Simulation summary

* Mn-Al-Sn compound MnAl6Sn2 (space group P-62m): DFT-PBEsol bulk modulus K 75 GPa
* Sc-Ta-Nb compound ScTa6Nb2 (space group P-3m1): PET-OMat-S (machine-learned potential) bulk modulus K 154 GPa
* ruthenium telluride Ru2Te3 (space group R-3): SevenNet-0 (machine-learned potential) bulk modulus K 52 GPa
* tantalum niobium molybdenum carbide TaNb2MoC4 (space group Cm): PET-OMat-S (machine-learned potential) bulk modulus K 290 GPa
* ScAl4N5 (space group Immm): DFT-PBEsol bulk modulus K 247 GPa
* manganese platinum sulfide MnPtS4 (space group C2/m): rev-vdW-DF2 bulk modulus K 45 GPa
* AgKGe2H6 (space group Pm): DFT (r2SCAN) bulk modulus K 9 GPa
* Fe-Co-Pt-Ni compound FeCoPtNi5 (space group Pmm2): EAM (force field) bulk modulus K 184 GPa
* Pd15AgSn4 (space group P4/mmm): DFT (r2SCAN) bulk modulus K 164 GPa
* TiZnIn (space group P63/mmc): hybrid DFT (HSE06) bulk modulus K 104 GPa
* copper lithium iridium hydride CuLi2IrH6 (space group P-3m1): DFT (LDA) bulk modulus K 44 GPa
* titanium vanadium arsenide TiVAs (space group P-62m): MACE-MPA-0 (machine-learned potential) bulk modulus K 162 GPa
* La-Cu-Ag compound La4CuAg5 (space group Amm2): PET-MAD-S 1.6 (machine-learned potential) bulk modulus K 56 GPa
* CdAgSbS4 (space group I-4): DFT (LDA) (remark: doubtful: it relaxed to a cell whose proportions differ from the given one's by over 8%) bulk modulus K 32 GPa
* rhodium palladium phosphide RhPdP (space group P4/nmm), lattice fixed to that of RhPdAs: DFT (r2SCAN) bulk modulus K 93 GPa
* Pd-Al compound Pd7Al (space group I4/mmm): EAM (force field) bulk modulus K 169 GPa
* SrIr2Si2 (space group I4/mmm): PET-OMAD-S (machine-learned potential) bulk modulus K 115 GPa
* AuIF6 (space group Fm-3m): DFT-PBEsol bulk modulus K 38 GPa
* Cu-Pb compound Cu7Pb (space group I4/mmm), lattice fixed to that of Fe7Pb: EAM (force field) bulk modulus K 137 GPa
* ordered In0.5Al1.5NAs (space group Cm): MACE-MPA-0 (machine-learned potential) (remark: doubtful: it relaxed to a cell whose proportions differ from the given one's by over 8%) bulk modulus K 99 GPa
* Al3BAs4 (space group Cm), lattice fixed to that of Ga3BAs4: DFT (r2SCAN) bulk modulus K 88 GPa
* Ta2Ni3PdAu2 (space group Ibam), Ibam order with 50% unlike pairs: EAM (force field) bulk modulus K 169 GPa
* ZrCs2ClBr5 (space group I4mm): DFT (r2SCAN) bulk modulus K 11 GPa
* Nb-Al compound Nb2Al (space group I4/mmm), lattice fixed to that of Nb2In: PET-OMAD-S (machine-learned potential) bulk modulus K 96 GPa
* wurtzite CdS (space group P63mc): DFT (r2SCAN) bulk modulus K 61 GPa; vs experiment: bulk modulus = 59 GPa (hexagonal, polycrystal, 293 K)
* RbK2Cu3Sb2 (space group R-3m), on the lattice of RbK2Cu3As2: DFT (r2SCAN) bulk modulus K 42 GPa
* La-Co-In compound LaCoIn6 (space group P4/mmm): DFT (r2SCAN) bulk modulus K 67 GPa
* ScInAl2N4 (space group C2/m): DFT-PBEsol bulk modulus K 223 GPa
* yttrium cobalt arsenide Y2Co5As2 (space group P4/mmm): DFT (LDA) bulk modulus K 150 GPa
* Al5InSbAs5 (space group Pmm2): SevenNet-l3i5+D3(BJ) (machine-learned potential) bulk modulus K 66 GPa
* Sc4Po3Te (space group Pm-3m): PET-MAD-S 1.6 (machine-learned potential) bulk modulus K 58 GPa
* Fe-Pt-Pd-Ni compound Fe5PtPdNi3 (space group Amm2): PET-OMat-S (machine-learned potential) bulk modulus K 158 GPa